r²SCAN-D4/SMD//B3LYP-D4 gives the aqueous cleavage of the Si-Si bond of SiH-Si at a corner of a ten-atom cage cut from silicon and capped with H, as on a (111) face (a cluster model of silicon) by F⁻ with NH4⁺ (3 additional explicit water molecules, 1 M preassociated etchant, direct pathway without adduct formation) (remark: this method missed its lab check; no saddle was found, so a constrained structure stands in for it) a Gibbs free energy change from the isolated reactants to the first transition state, where the silicon–fluorine bond forms and the silicon–silicon bond breaks, at 25 °C of 120.4 kJ mol⁻¹.
r2SCAN meta-GGA predicts that an O atom (bonded to 4 In; 3.49 Å from the defect) at interstitial H (charge -1; as H on metal; nearest metals In at 1.8 Å, Ga at 2.3 Å, In at 2.9 Å, In at 2.9 Å and In at 3.7 Å) in amorphous indium gallium zinc oxide with an atomic ratio of In:Ga:Zn = 10:1:1 (remark: not checked against measurements; a learned potential made the glass; usually not the lowest form at this charge; without the cell's charged background, about 0.2 eV higher per unit of positive charge; with the core hole its sign may differ) has an initial-state O 1s core-level binding energy shift relative to the O average in the defect-free film of -0.07 eV and a defect-induced initial-state shift in the O 1s binding energy of the same atom of -0.01 eV.
r2SCAN meta-GGA predicts that an O atom (bonded to 4 Zn; 3.75 Å from the defect) at an O vacancy with one H 2.5 Å away (charge -1; as H on metal; the missing O was bonded to 1 Ga and 3 Zn; the metals nearest to the vacant site are Ga at 1.6 Å, Zn at 1.6 Å, Zn at 1.7 Å, Zn at 2.5 Å and Ga at 3.2 Å) in amorphous Ga-Zn oxide (Ga:Zn = 1:5) (remark: not checked against measurements; a learned potential made the glass; metals trap two of the electrons, and in HSE06 such forms are almost never as stable as charge +1; without the cell's charged background, about 0.2 eV higher per unit of positive charge; with the core hole its sign may differ) has an initial-state O 1s core-level binding energy shift relative to the O average in the defect-free film of -0.48 eV and a defect-induced initial-state shift in the O 1s binding energy of the same atom of 0.01 eV.
RPBE on r²SCAN geometries gives the recoil ejection of SiCl from the surface of α-cristobalite SiO2(101) with 4.9 Cl per nm² (kick along the outward normal to the group SiCl as a whole, which has 3 Si-O bonds to the surface and whose Si lies 1.88 Å below the highest atom, 1.63 nm² cell at 0 K) (remark: not checked against measurements) a frozen-geometry removal energy E_rem of neutral SiCl of 14.32 eV.
HSE06 hybrid DFT gives a Si dangling bond (backed by two O and one Ge) near the interface of SiO2 on Ge(001) (1.1 Å into the amorphous SiO2 from interface 2) (remark: one site in one model; one charge is only metastable; a nearby site is lower; a lower state of another sort isn't counted; this method missed its lab check) a separation of the Ge conduction-band bottom from the +1/0 charge-state transition level, E_CBM − ε of -0.55 eV, a Fermi level above the amorphous SiO₂ VBM at which charge states +1 and 0 have equal formation energy of 4.95 eV, a trap depth below the conduction band of amorphous SiO₂, +1/0 transition of 2.52 eV and a separation of the Ge conduction-band bottom from the 0/-1 charge-state transition level, E_CBM − ε of -0.26 eV.
HSE06 hybrid DFT predicts that a Ca_Sn center in rutile SnO₂ (P4₂/mnm, No. 136) (net magnetization 2 μB (q = +2), 3 μB (q = +1), metastable geometry for q = +2) (remark: may be a broken-symmetry spin state; the spin is unsure; one charge would lose its carrier to a band; such energies were too low in their lab check) has a vertical emission energy for radiative capture of an electron by the defect in charge state +2 of 1.80 eV and a vertical absorption energy for exciting a valence band electron to the defect at charge +2 of 1.06 eV.
r²SCAN + one-dimensional multiphonon theory with HSE06 coupling predicts that a vacancy of C in 3C-SiC (F-43m) (net spin 1 μB at charge +1 and 0 μB at charge 0) (remark: from an extrapolated curve; such values missed their lab check badly, and real capture can be far faster) has a direct MPE hole capture cross section at room temperature (initial charge 0) of 1.2e-17 cm².
PBEsol on rescaled r²SCAN geometries predicts that interstitial C paired with interstitial H in Co (Fm3̄m, No. 225) (108-site cell, pair separation 4.31 Å, no common host neighbours, C with 6 and H with 6 Co neighbours) (remark: not checked against measurements) has a binding energy of the complex (positive if association is favoured) of -0.010 eV.
r²SCAN molecular dynamics predicts that the recoil ejection of H from the surface of dimerized Si(100) (2×1) precovered with one H per dimer atom and loaded with an additional 1.7 HF per nm² (outermost H coordinated to 1 Si of the surface, one run after a 3.699 eV kick straight out along the normal, lateral cell area 1.18 nm², 0 K) has a restoring force F acting on the recoiling H atom at 2.14 fs of 2.96 eV/Å, a restoring force F acting on the recoiling H atom at 4.97 fs of 2.39 eV/Å, a restoring force F acting on the recoiling H atom at 9.26 fs of 0.77 eV/Å and a restoring force F acting on the recoiling H atom at 15.42 fs of 0.32 eV/Å.
r²SCAN with half a core hole gives an O atom (neighbours Zn at 2.02 Å (which has 5 O), Ga at 2.07 Å (5 O), In at 2.15 Å (5 O), In at 2.25 Å (6 O)) in amorphous indium gallium zinc oxide with an atomic ratio of In:Ga:Zn = 2:1:3 (non-defective cell, melt-quench realization 2, spectrum broadened by 1 eV, photon energies calibrated using the experimental ZnO peak) (remark: not checked against measurements; a learned potential made the glass) an oxygen K-edge photoabsorption cross section at peak 1 of 3 of 1.01 Mb, a maximum cross-section σ_max of O K-edge absorption peak 2 of 3 of 1.03 Mb and an O K-edge XANES intensity at the top of peak 3 of 3 (as a cross section) of 0.93 Mb.
r²SCAN-D4//ωB97X-D3(BJ) gives the gas-phase oxidative addition of HF to Rh(acac) to give RhH(acac)F (acac: acetylacetonate) (remark: the same calculation in ωB97M-V missed its lab check on transition metals' reaction enthalpies; a ground state's spin is unsure) a H(products) − H(reactants) at 298 K of -137.9 kJ mol⁻¹.
optB88-vdW//rev-vdW-DF2 predicts that the reaction Ru(C6H6)(tmm)* → Ru(cyclo[CCHCHCHCHCH])(tmm)* + H* on Ru(0001) precovered with 10.1 O per nm² (1.59 nm² cell, tmm: trimethylenemethane) (remark: the same calculation in rev-vdW-DF2 missed its lab check on clean surfaces' barriers) has a barrier height from the adsorbed reactant to the transition state of 1.01 eV and a ΔEa,app (covered − clean), with gas-phase reference states of 0.66 eV.
DFT (PBEsol) gives Cl substituted at Sc sites of the Al₃Sc(111)/3C-SiC(111) coincidence interface, Si-terminated on the 3C-SiC side (A = 1.16 nm² per solute, coincidence lattice of 4:13 surface meshes, azimuthal rotation 13.9°, SiC strained by 4.1% and 4.1%) (remark: the same calculation in r2SCAN missed its lab check; an idealized interface, with no sites tried inside the SiC; the conductor would break within itself first) a solute-induced change in the work of separation per solute atom in the Rice-Wang model, solute on the Al₃Sc side after fracture (negative = embrittling) of -0.64 eV.
PBE0-D3(BJ)//ωB97X-D3(BJ) predicts that the metathesis reaction Ga(C₂H₅)₃ + SiCl(CH₃)₃ → Ga(C₂H₅)₂Cl + Si(CH₂CH₃)(CH₃)₃ in the gas phase (remark: not checked against measurements) has a H(products) − H(reactants) at 298 K of -45.0 kJ mol⁻¹.
HSE06 hybrid DFT predicts that Si_Hf–V_O in monoclinic HfO₂ (O site with 3 Hf ligands, mean bond length 2.08 Å, net spin moment 0 μB when the charge is +2 and 1 μB when it is +1) (remark: one charge is never the lowest (negative U); from an extrapolated curve; such barriers missed their lab check, and real ones can be far lower) has a classical activation energy for electron capture at charge +2, from the CC diagram of 0.01 eV.
r²SCAN+rVV10 on rev-vdW-DF2 geometries gives an ordered monolayer of the phosphonic acid C6H7O3P (R-PO(OH)2 → RPO3H* + ½ H2, R = phenyl) on clean θ-TaN(0001) (Ta-terminated) (molecular coverage 4.48 nm⁻², 2 per periodic cell) (remark: not checked against measurements; the uncoated surface has a lower, rebuilt form; a packing with broken molecules is lower, so the layer may not last) a reaction energy per molecule relative to the uncoated surface and gas-phase molecules (negative = favorable) of -3.72 eV.
r²SCAN molecular dynamics predicts that one impact of a neutral 25 eV Xe atom on Si0.5Ge0.5(100)-(2×1), with one Cl on each dimer atom (incident along the normal, aimed at a point 0.1 Å from the highest Si atom, on a line that passes 0.64 Å from Cl 1.9 Å above the top and 0.10 Å from Si at the top, slab at 0 K, depths below the host's highest atom, negative above it) (remark: one trajectory, not a mean) has a potential energy gained by the system at time 1.3 fs of -0.02 eV, a potential energy gained by the system at time 11.6 fs of 0.03 eV, a potential energy gained by the system at time 22.3 fs of 0.58 eV, a potential energy gained by the system at time 33.4 fs of 3.45 eV, a potential energy gained by the system at time 43.3 fs of 6.74 eV and a potential energy gained by the system at time 46.2 fs of 6.72 eV.
RPBE on r²SCAN geometries predicts that Au on Ni's site in amorphous Ni60Nb40 (mean over sites) (remark: not checked against measurements; a learned potential made the glass; only 2 sites gave a value; sites were chosen for an easy hop of the host's atom) has a binding energy to a neighboring Ni vacancy (positive = attractive) of 0.27 eV and a barrier to jump into a neighbouring Ni vacancy of 0.12 eV.
HSE06 hybrid DFT gives a Si vacancy near the interface of Si3N4 on Si(111) (7.0 Å into the Si from interface 1, at a site bonded to 4 Si) (remark: one site in one model; shallow levels aren't counted) an energetically favored charge state with EF at the VBM of silicon of 0.00 e and a stable charge state at the Si CBM of -1 e.
PBEsol at r²SCAN's lattice predicts that Al_In–N_O in bixbyite In₂O₃ (charge +2, C1 symmetry, local vibrational mode: the 2nd highest of 3 found about its light atoms, shared by the defect's Al and N) (remark: its lab check passed, but had no case like this) has a harmonic wavenumber ν̃ of 664 cm^-1.
LAK on r²SCAN geometries gives a Ga atom (bonded to 5 O; 2.80 Å from the defect) at interstitial H (charge -1; as H on metal; nearest metals Ga at 1.7 Å, Zn at 1.8 Å, Ga at 2.8 Å, Ga at 3.0 Å and Ga at 3.1 Å) in amorphous In-Ga-Zn oxide (In:Ga:Zn = 1:4:1) (remark: such values missed their lab check; a learned potential made the glass; usually not the lowest form at this charge) a ⁷¹Ga quadrupole coupling constant (C_Q) of -14.7 MHz.
r2SCAN meta-GGA predicts that Mn at a Σ = 13 (510)[001] symmetric tilt GB in body-centred cubic Mo (one solute per 0.76 nm² of GB, occupying the Mo site that is most compressed) (remark: this method missed its lab check) has an E_seg vs. substitutional solute in bulk Mo (E_seg < 0: segregation favored) of -0.18 eV.
B3LYP-D4/C-PCM predicts that intermediate, Si-C cleavage in Si(OH)₃-CH₃ by OH⁻ (aq), low-k OSG cluster model (no further explicit waters, etchant at 1 mol/L, associative path; at this point: adduct) has a Si–C(leaving group) distance of 1.891 Å.
PBEsol on HSE06 geometries predicts that a Fe_Y center in cubic Y₂O₃ (charge -2, spin 3/2, on the Y site with 6 O at a mean 2.28 Å, about C1 symmetry, nucleus: O with 4 Y at 2.23 to 2.29 Å, 3.57 Å from the atom with the most spin) has a Fermi contact hyperfine coupling a_iso of ¹⁷O of 1.49 MHz, a uniaxial hyperfine constant b of the oxygen-17 nucleus (A∥ = a + 2b) of 0.13 MHz, a nuclear quadrupole coupling constant of ¹⁷O of -0.74 MHz and a Voronoi spin population of the atom of -0.017 electrons.
HSE06 on r²SCAN+rVV10 geometries gives ZrO₂ with the monoclinic P21/c structure, La acceptors on 6.25% of the cation sublattice, O-site vacancies (1.56%) providing charge compensation (+3% biaxial strain relative to the polar phase's (001) plane, lowest-energy orientation for this phase, one Zr₃₀La₂O₆₃ SQS cell) (remark: not checked against measurements) a total energy difference with respect to the Pca2_1 ferroelectric film of -92.6 meV per formula unit.
RPBE gives a single Ni adatom at a close-packed step of Au(100) (remark: the same calculation in r2SCAN+rVV10 missed its lab check on metal adatoms) an energy change on adsorbing a free atom at the step's foot (negative if bound) of -3.109 eV.
LAK on r²SCAN geometries gives an O atom (bonded to 3 In and 1 Zn; 3.49 Å from the defect) at interstitial H (charge -1; as a hydroxyl; nearest metals Zn at 2.2 Å, Zn at 2.4 Å, In at 2.5 Å, Zn at 2.7 Å and In at 2.7 Å) in amorphous indium gallium zinc oxide with an atomic ratio of In:Ga:Zn = 5:1:6 (remark: such values missed their lab check; a learned potential made the glass; it may ionize in a larger cell; metals trap two of the electrons, and in HSE06 such forms are almost never as stable as charge +1) a ¹⁷O C_Q of -3.17 MHz.
RPBE//rev-vdW-DF2 gives the reaction TiCpCl3* → TiCl3* + (Cp)* on Al-terminated γ-TiAl(110) precovered with 7.3 CH3 per nm² (1.37 nm² cell) (remark: the saddle has no imaginary mode on a rigid slab; the surface itself rearranges; may include the slab's own magnetism; the program warned about an electronic state; counts from the reactant's rearranged layer; a lower path may have been missed; DFT didn't follow the whole path) a transition-state energy referenced to the vapor-phase reactant of 2.42 eV.
harmonic transition-state theory on rev-vdW-DF2 predicts that the reaction CHCCHCH(O)CCHC* → CHCCH(O)CHCCH* + C* on Rh(100) (remark: this method missed its lab check on barriers) has a 200 °C forward rate constant, log10(k/s⁻¹) of 3.9, a 300 °C forward rate constant, log10(k/s⁻¹) of 5.6, a 400 °C forward rate constant, log10(k/s⁻¹) of 6.7 and a 300 °C reverse rate constant per site at unit coverages, log10(k/s⁻¹) of -3.5.
DD-r²SCAN predicts that Na_Mg–Na_Mg in MgO (Fm3̄m, No. 225) (lowest-energy structure taken separately for each charge) (remark: not checked against measurements) has a relaxation volume in charge state -1 with the Fermi level at the valence band maximum of 11.1 Å^3 and a relaxation volume ΔV_rel of the -1 charge state, Fermi energy at the conduction band edge of 0.7 Å^3.
r2SCAN meta-GGA predicts that Bi on Al's site in alpha-Al2O3 (net spin 1 μB at charge +1 and 0 μB at charge 0) (remark: such values missed their lab check) has an emission bandwidth at 0 K for electron capture by a center of charge +1 of 0.64 eV and a PL band width W(0 K) for hole capture by the 0 state of 0.59 eV.
rev-vdW-DF2 predicts that Ti(N(CH3)2)Cl2 adsorbed on Si-terminated C49-TiSi2(021) (axes a < c < b) has a shortest Ti-Si distance (adsorbate Ti, surface Si) of 2.49 Å, a shortest N-Si distance (adsorbate N, surface Si) of 1.90 Å, a Ti-N bond length of the adsorbed species of 2.12 Å, a C-N bond length of the adsorbed species of 1.48 Å and a Ti-Cl bond length of the adsorbed species of 2.22 Å.